| Formula | System | Theory | Remark | Highest hydrogen mode frequency, harmonic [cm⁻¹] | QTAIM charge of H [e] |
|---|---|---|---|---|---|
| H_O in a-InGaZnO₄ (cooling rate 270 K/ps) | H attached to both Zn (1.72 Å) and In (1.91 Å), 2.80 Å from the closest O, charge state q = -1 | r²SCAN | a learned potential made the glass; this method's wavenumbers just missed their lab check | 1340 | -0.45 |
| an O vacancy holding one H in amorphous Ga-Zn oxide (Ga:Zn = 2:1) | charge -1, with H bonded to Zn at 1.73 Å, Ga at 1.76 Å, and 2.48 Å from the nearest O | r²SCAN | a learned potential made the glass; this method's wavenumbers just missed their lab check | 1325 | -0.48 |
| V_OH defect (one H inside an O vacancy) in a-In-Ga-Zn-O with In:Ga:Zn = 4:1:1 | H attached to both Ga (1.57 Å) and In (1.99 Å), 2.24 Å from the closest O, charge state q = -1 | r²SCAN | a learned potential made the glass; this method's wavenumbers just missed their lab check | 2000 | -0.45 |
| an O vacancy holding one H in amorphous Ga-Zn oxide (Ga:Zn = 5:1) | charge +1, with H bonded to Ga at 1.56 Å, Zn at 2.17 Å, and 2.45 Å from the nearest O | r²SCAN | a learned potential made the glass; this method's wavenumbers just missed their lab check | 1932 | -0.43 |
| V_O+H complex in a-InZnO with In:Zn = 2:1 | q = -1, H–In = 1.74 and 2.30 Å, nearest O at 2.74 Å from H | r²SCAN | a learned potential made the glass; this method's wavenumbers just missed their lab check | 1687 | -0.38 |
| V_OH defect (one H inside an O vacancy) in a-In-Ga-Zn-O with In:Ga:Zn = 5:1:3 | total charge +1, r(H–Zn) = 1.66 Å, r(H–In) = 2.03 and 2.20 Å, r_min(H···O) = 2.76 Å | r²SCAN | a learned potential made the glass; this method's wavenumbers just missed their lab check | 1489 | -0.48 |
| H_i in a-In-Ga-Zn-O (In:Ga:Zn = 2:2:1) | q = -1, H–In = 1.87 and 2.03 Å, nearest O at 2.55 Å from H | r²SCAN | a learned potential made the glass; this method's wavenumbers just missed their lab check | 1449 | -0.47 |
| an O vacancy holding one H in amorphous In-Ga-Zn oxide (In:Ga:Zn = 3:1:2) | charge -1, with H bonded to Zn at 1.68 Å, In at 1.83 Å, and 2.51 Å from the nearest O | r²SCAN | a learned potential made the glass; this method's wavenumbers just missed their lab check | 1579 | -0.43 |
| H_i in a-In-Ga-Zn-O (In:Ga:Zn = 2:1:3) | q = -1, H–Zn = 1.63 and 1.66 Å, nearest O at 2.44 Å from H | r²SCAN | a learned potential made the glass; this method's wavenumbers just missed their lab check | 1693 | -0.41 |
| interstitial H in amorphous In-Ga-Zn oxide (In:Ga:Zn = 1:3:2) | charge -1, with H bonded to Ga at 1.56 Å, Zn at 2.00 Å, and 2.44 Å from the nearest O | r²SCAN | a learned potential made the glass; this method's wavenumbers just missed their lab check | 1916 | -0.42 |
| an O vacancy holding one H in amorphous In-Ga-Zn oxide (In:Ga:Zn = 5:1:6) | charge -1, with H bonded to In at 1.82 Å, Zn at 2.17 Å, In at 2.42 Å, and 2.40 Å from the nearest O | r²SCAN | a learned potential made the glass; this method's wavenumbers just missed their lab check | 1455 | -0.43 |
| V_O+H complex in a-InGaO with In:Ga = 3:1 | q = +1, H–In = 1.73 and 2.09 Å, nearest O at 2.39 Å from H | r²SCAN | a learned potential made the glass; this method's wavenumbers just missed their lab check | 1800 | -0.39 |
| V_O+H complex in a-InGaO with In:Ga = 1:1 | H attached to both Ga (1.66 Å) and In (2.28 Å), 2.55 Å from the closest O, charge state q = +1 | r²SCAN | a learned potential made the glass; this method's wavenumbers just missed their lab check | 1446 | -0.47 |
| H interstitial in an amorphous In-Zn mixed oxide (In:Zn = 1:5 by moles of metal) | H attached to both Zn (1.71 Å) and In (1.87 Å), 2.49 Å from the closest O, charge state q = -1 | r²SCAN | a learned potential made the glass; this method's wavenumbers just missed their lab check | 1556 | -0.44 |
| V_OH defect (one H inside an O vacancy) in a-In-Ga-Zn-O with In:Ga:Zn = 1:3:6 | H attached to both Zn (1.73 Å) and In (1.88 Å), 2.55 Å from the closest O, charge state q = -1 | r²SCAN | a learned potential made the glass; this method's wavenumbers just missed their lab check | 1576 | -0.46 |
| H_i in a-In-Ga-Zn-O (In:Ga:Zn = 3:2:1) | H attached to both Zn (1.85 Å) and In (1.87 Å), 2.51 Å from the closest O, charge state q = -1 | r²SCAN | a learned potential made the glass; this method's wavenumbers just missed their lab check | 1332 | -0.46 |
| V_O+H complex in a-InGaO with In:Ga = 1:5 | q = +1, H–Ga = 1.59 and 1.96 Å, nearest O at 2.20 Å from H | r²SCAN | a learned potential made the glass; this method's wavenumbers just missed their lab check | 1866 | -0.47 |
| H interstitial in an amorphous In-Ga mixed oxide (In:Ga = 2:1 by moles of metal) | H attached to both Ga (1.69 Å) and In (2.19 Å), 2.38 Å from the closest O, charge state q = -1 | r²SCAN | a learned potential made the glass; this method's wavenumbers just missed their lab check | 1420 | -0.48 |